First-principles data

| Formula | Symmetry | Case | Method | Remark | Result |
|---|---|---|---|---|---|
| cadmium indium selenide | I4̄2m | holes | HSE06 + SOC | - | Seebeck coefficient at 900 K (doping 1e+18 per cm³) 682 μV/K; Seebeck coefficient at 900 K (doping 1e+19 per cm³) 485 μV/K; Seebeck coefficient at 900 K (doping 1e+20 per cm³) 295 μV/K; Seebeck coefficient at 900 K (doping 1e+21 per cm³) 138 μV/K |
| Al₂Rb₂Si₃O₁₀ | Fdd2 | - | DFT (r2SCAN) | - | rms displacement at 298 K (Rb, a) 0.204 Å; rms displacement at 298 K (Rb, b) 0.166 Å; rms displacement at 298 K (Rb, c) 0.156 Å; rms displacement at 298 K (Al, a) 0.095 Å; rms displacement at 298 K (Al, b) 0.085 Å; rms displacement at 298 K (Al, c) 0.083 Å |
| beta-copper tetraborate | - | T = 600 K | DFT (r2SCAN) | - | frequency below which heat is carried (50%) 118 cm-1; frequency below which heat is carried (90%) 516 cm-1 |
| bismuth cobalt ruthenium oxide Bi₂CoRuO₈ | Cmmm | T = 300 K | r²SCAN+U | - | lattice thermal conductivity (a) 13 W/(m K); lattice thermal conductivity (b) 11 W/(m K); lattice thermal conductivity (c) 13 W/(m K) |
| C₂H₄K₂N₈O₂ | P2₁/c | - | r²SCAN+rVV10 | without LO-TO splitting | highest zone-center phonon 3350 cm-1 |
| AlCuSeS | I2₁2₁2₁ | T = 300 K | DFT (r2SCAN) | - | cubic forces at classical thermal displacements percent of harmonic 20; four phonon percent of heat carrying phonons scattering 13; tunnelling percent of conductivity 2 |
| calcium lanthanum ruthenium oxide Ca₂LaRuO₆ | P1̄ | T = 300 K | DFT (r2SCAN) | - | lattice thermal conductivity within one 100 nm grain (a) 1.9 W/(m K); lattice thermal conductivity within one 100 nm grain (b) 1.9 W/(m K); lattice thermal conductivity within one 100 nm grain (c) 2.2 W/(m K) |
| lead titanium oxide PbTi₂O₆ | C2/m | - | DFT (r2SCAN) | - | nearest neighbours (Ti–O) 1.87 Å; nearest neighbours (Pb–O) 2.13 Å |
| NiAs-type scandium monotelluride | P6₃/mmc | - | PBEsol + SOC | - | plasma energy (a) 2.9 eV; plasma energy (c) 3.7 eV |
| Li2CdSiO4 | Pnma | at 300 K | DFT (r2SCAN) | - | lattice thermal conductivity (a) 4.2 W/(m K); lattice thermal conductivity (b) 8.3 W/(m K); lattice thermal conductivity (c) 6.2 W/(m K) |
| nickel vanadium oxide NiVO₄ | C2/m | T = 300 K | r²SCAN+U | - | frequency below which heat is carried in 100 nm grains (50%) 114 cm-1; frequency below which heat is carried in 100 nm grains (90%) 320 cm-1 |
| InSbSe | Cm | - | r²SCAN+rVV10 | - | mean on site force constant (In) 115 N/m; mean on site force constant (Sb) 125 N/m; mean on site force constant (Se) 93 N/m |
| zirconium nickel bismuth antimonide Zr₃Ni₄Bi₂Sb₂ | I4̄2m | - | r²SCAN + SOC | The undoped crystal's own electrons and holes change the coefficient by 10 μV/K or more up to 10¹⁸ per cm³ at 600 K and up to 10¹⁹ at 900 K, and the second set's often at heavier doping and lower temperature too. Those values, of which some even have their sign reversed, hang on the gap, and on giving electrons and holes the same relaxation time. HSE06 gives these bands a gap of 0.59 eV | undoped conductivity over relaxation time (a, 300 K) 6.2e-05 ×10¹⁸ per Ω m s; undoped conductivity over relaxation time (a, 600 K) 0.041 ×10¹⁸ per Ω m s; undoped conductivity over relaxation time (a, 900 K) 0.44 ×10¹⁸ per Ω m s; undoped conductivity over relaxation time (c, 300 K) 3e-05 ×10¹⁸ per Ω m s; undoped conductivity over relaxation time (c, 600 K) 0.025 ×10¹⁸ per Ω m s; undoped conductivity over relaxation time (c, 900 K) 0.32 ×10¹⁸ per Ω m s |
| monazite-type CaSeO4 | P21/c | at 300 K | DFT (r2SCAN) | - | frequency below which heat is carried (50%) 57 cm-1; frequency below which heat is carried (90%) 210 cm-1 |
| K₃SiTe₃ | C2/m | holes | HSE06 + SOC | - | highest power factor over relaxation time (300 K) 3.9 ×10¹⁰ W/(m K² s); highest power factor over relaxation time (600 K) 8.1 ×10¹⁰ W/(m K² s); highest power factor over relaxation time (900 K) 10 ×10¹⁰ W/(m K² s) |
| cubic rubidium hexafluoromanganate(IV) | - | - | r²SCAN+U | - | isochoric specific heat at 298 K 0.556 J/(g K) |